We ran r2SCAN+rVV10 on amorphous lanthanum silicon oxide (Si/(La+Si) = 0.41) (remark: a learned potential made the glass; this method failed its lab check; its conductivities tend to be low) and found that its Allen-Feldman thermal conductivity at 300 K is 0.631 W/(m K) and its thermal diffusivity at 300 K is 0.306 mm²/s.
We ran r2SCAN+rVV10 on amorphous Se-Si-As-Te (23 at.% Si, 18 at.% As and 18 at.% Te, balance Se) (remark: a learned potential made the glass; this method failed its lab check; its conductivities tend to be low) and found that its Allen-Feldman thermal conductivity at 300 K is 0.130 W/(m K) and its thermal diffusivity at 300 K is 0.109 mm²/s.